DFT results

## tetragonal AgCd₂InS₄ (space group I4̄2m, #121), sulfur vacancy, under the most favorable growth conditions for the defect
r2SCAN+rVV10 with HSE06 band edges results
formation energy (E_F = E_g/2): 2.04 eV

## rhombohedral BaGeF₆ (space group R3̄m, #166), oxygen at the fluorine position, under the most favorable growth conditions for the defect
r2SCAN with HSE06 band edges results
formation energy (E_F = E_g/2): 1.83 eV

## monoclinic Ca₃Ge₂As₄ (space group P2₁/c, #14), hydrogen at an interstitial site, under the most favorable growth conditions for the defect
r2SCAN with HSE06 band edges results
remark: further charges may be stable
formation energy (E_F = E_g/2): 1.38 eV

## tetragonal PrOBr (space group P4/nmm, #129), praseodymium self-interstitial, under the most favorable growth conditions for the defect
r2SCAN+rVV10 with HSE06 band edges results
formation energy (E_F = E_g/2): 4.12 eV